Q: What does r2SCAN on r2SCAN+rVV10 geometries give for an O atom (in HO2; bonded to O, and to Si of the surface) of reacted O3 (split into OH (with H from the slab, on Si) and HO2 (with H from the slab, on Si)) on α-cristobalite SiO2(101) with 4.9 Si-H per nm² (coverage 0.61 per nm²) (remark: other products may be lower)?
A: The Bader charge of O (ground state) is -0.82 e.

Task: estimate the r²SCAN result for a defect pair of a barium atom occupying a hafnium lattice site and interstitial copper (Ba_{Hf}–Cu_{i}) in monoclinic HfO2 (charge -3).
Answer: Bader charge of O (one atom 1.8 Å from the defect's centre) -1.26 e, Bader charge of O (one atom 2.1 Å from the defect's centre) -1.34 e, Bader charge of O (mean over 2 atoms 2.5 Å from the defect's centre) -1.33 e, Bader charge of O (one atom 2.6 Å from the defect's centre) -1.30 e, Bader charge of Hf (one atom 2.7 Å from the defect's centre, the lower in value of 2 sorts there) 2.48 e and Bader charge of Hf (one atom 2.7 Å from the defect's centre, the higher in value of 2 sorts there) 2.55 e